Sn2MoS3Se3 in No. 156, at a pressure of 0.5 GPa | DFT (r2SCAN) (remark: doubtful) | density of states within about 0.2 eV of the Fermi level: 0.178 states/eV per atom
AgCo2Ta in No. 123 | LDA (VWN) (remark: doubtful) | density of states within about 0.2 eV of the Fermi level: 0.163 states/eV per atom
Co3Ir3W2 in No. 38 | DFT-PBE | density of states within about 0.2 eV of the Fermi level: 0.651 states/eV per atom | spin polarisation near the Fermi level: 0.97 % | largest spin moment on one atom: 0.596 μB
Al4C2Ge in No. 160, at a pressure of 16 GPa | LAK | density of states within about 0.2 eV of the Fermi level: 0.290 states/eV per atom
ordered W0.5Mo0.5PI in No. 187, at a pressure of 2 GPa | DFT (LDA) | density of states within about 0.2 eV of the Fermi level: 0.520 states/eV per atom
Pt3Al in Pm-3m | DFT (r2SCAN) | density of states within about 0.2 eV of the Fermi level: 0.652 states/eV per atom | mean Fermi velocity: 3.983 10⁵ m/s
Ni2GeSi in Pmm2, +2.4% uniaxial strain along [001], other dimensions held | DFT-PBEsol | density of states within about 0.2 eV of the Fermi level: 0.320 states/eV per atom | mean Fermi velocity: 5.814 10⁵ m/s | uniaxial stress, positive in tension: 7.694 GPa
Sn3C5 in P-43m | PBE+D3(BJ) (remark: doubtful) | density of states within about 0.2 eV of the Fermi level: 0.157 states/eV per atom
Zr2CN in P4/mmm | DFT-PBE | density of states within about 0.2 eV of the Fermi level: 0.249 states/eV per atom | mean Fermi velocity: 8.074 10⁵ m/s
B2 ZnAu in No. 221 | DFT (LDA) | density of states within about 0.2 eV of the Fermi level: 0.238 states/eV per atom | mean Fermi velocity: 14.56 10⁵ m/s | Drude plasma energy (mean over directions): 9.778 eV | resistivity times mean free path, ρλ (mean over directions): 8.014 10⁻¹⁶ Ω m²
NbSeTe, sheet | DFT-PBEsol | density of states within about 0.2 eV of the Fermi level: 1.023 states/eV per atom
Cu2Ag2PF in No. 99, at a pressure of 20 GPa | AM05 | density of states within about 0.2 eV of the Fermi level: 0.243 states/eV per atom
B2NSb in No. 164 | rVV10 | density of states within about 0.2 eV of the Fermi level: 0.224 states/eV per atom
NiCo3B2 in No. 42 | DFT-PBE | density of states within about 0.2 eV of the Fermi level: 1.204 states/eV per atom | spin polarisation near the Fermi level: -52.89 % | largest spin moment on one atom: 0.878 μB
Sn2Cu3Ni3 in No. 25, (001) in-plane biaxial strain of +0.5% | DFT-PBE | density of states within about 0.2 eV of the Fermi level: 0.546 states/eV per atom | energy relative to the unstrained cell: 0.301 meV/atom
Si4CGe3 in No. 38, uniaxial strain ∥ [010]: +1%, transverse dimensions constant | revPBE | density of states within about 0.2 eV of the Fermi level: 0.114 states/eV per atom
MgHf in No. 187 | DFT (LDA) | density of states within about 0.2 eV of the Fermi level: 0.729 states/eV per atom | mean Fermi velocity: 3.628 10⁵ m/s
C15 V2Hf | rVV10 | density of states within about 0.2 eV of the Fermi level: 2.265 states/eV per atom
Eu3FeO in Pm-3m | PW91 (remark: doubtful) | density of states within about 0.2 eV of the Fermi level: 1.831 states/eV per atom | spin polarisation near the Fermi level: -32.78 %
CoAuAs2 in No. 164, (10-10) in-plane biaxial strain of +3% | DFT-PBE | density of states within about 0.2 eV of the Fermi level: 0.771 states/eV per atom | mean Fermi velocity: 3.615 10⁵ m/s | energy relative to the unstrained cell: 12.49 meV/atom | mean in-plane stress, positive in tension: 3.848 GPa
TiRbSSe in No. 25, in the unit cell of KTiSSe | DFT (LDA) | density of states within about 0.2 eV of the Fermi level: 0.793 states/eV per atom | mean Fermi velocity: 1.484 10⁵ m/s | spin polarisation near the Fermi level: 54.44 % | largest spin moment on one atom: 0.568 μB
Al2GaNAs2 in No. 156 | DFT-PBE | density of states within about 0.2 eV of the Fermi level: 0.076 states/eV per atom
GaSbTe3, 2D sheet | RPBE | density of states within about 0.2 eV of the Fermi level: 0.391 states/eV per atom
ScLa in No. 123, (001)-plane biaxial strain: +2%, cell clamped out of plane | optB88-vdW | density of states within about 0.2 eV of the Fermi level: 1.257 states/eV per atom | mean Fermi velocity: 3.613 10⁵ m/s | energy relative to the unstrained cell: 6.593 meV/atom | mean in-plane stress, positive in tension: 1.530 GPa